Simulation summary

ThCr2Si2-type BaRh2As2 was studied in GGA-PBEsol, where its logarithmic mean energy of the phonons that couple equals 12.8 meV, its London penetration depth without defects equals 58 nm, its coherence length without defects equals 648 nm, its spread of the superconducting gap over the Fermi surface equals 115 % and its product of λ and the phonons' mean square energy equals 122 meV².

Within GGA-PBEsol, cubic NbO (space group Pm-3m, No. 221) is found to have a logarithmic mean energy of the phonons that couple of 26.7 meV, a London penetration depth without defects of 43 nm, a coherence length without defects of 401 nm, a spread of the superconducting gap over the Fermi surface of 96 % and a product of λ and the phonons' mean square energy of 500 meV².

Within GGA-PBEsol, cubic ThPb (space group Fm-3m, No. 225) is found to have a logarithmic mean energy of the phonons that couple of 9.3 meV and a product of λ and the phonons' mean square energy of 12 meV².

Within GGA-PBEsol, KNi4Be2As2 (space group P4/mmm) is found to have a logarithmic mean energy of the phonons that couple of 15.7 meV and a product of λ and the phonons' mean square energy of 129 meV².